According to DFT-HSE06, the C-Be pair (C_N–Be_B) in h-boron nitride (P63/mmc) (at the measured lattice, charge +1, spin 1/2, about Cs symmetry, nucleus: B with 3 N at 1.44 to 1.46 Å, 1.46 Å from the atom with the most spin, mean of 2 alike, the lower in isotropic coupling's size of 2 such) (remark: in a test radical the isotropic part was over 25% off the all-electron value) has an isotropic hyperfine parameter a for ¹¹B of -11.1 MHz and a ¹¹B anisotropic hyperfine constant b (A∥ = a + 2b) of 2.88 MHz.